Computed values

Y4O4I3Br [Cm] by rVV10 => B_0 34 GPa
Sr2Ir2AlSi [P4mm], -1.5% biaxial strain in the (001) plane by HSE12 => average volume per atom 24.0 Å^3/atom
K4Na2AsP [P-6m2] by PBEsol => B_0 18 GPa
MoRu2Cu [P4/mmm] by HSE06 => calculated energy gap 0.00 eV